Calculated properties

We ran LAK on r²SCAN geometries on an O atom (neighbours Ga at 1.86 Å (which has 4 O), Zn at 2.05 Å (5 O), Ga at 2.06 Å (3 O), In at 2.36 Å (5 O); 2.63 Å from the defect) at an O vacancy (charge 0; the missing O was bonded to 2 In, 1 Ga and 1 Zn; nearest metals Ga at 1.5 Å, Zn at 2.2 Å, In at 2.3 Å, In at 2.8 Å and Ga at 3.3 Å) in a-InGaZnO4 (cooling rate 270 K/ps) (remark: such values missed their lab check; a learned potential made the glass) and found that its quadrupole coupling C_Q of ¹⁷O is 2.54 MHz and its field-gradient asymmetry η is 0.62.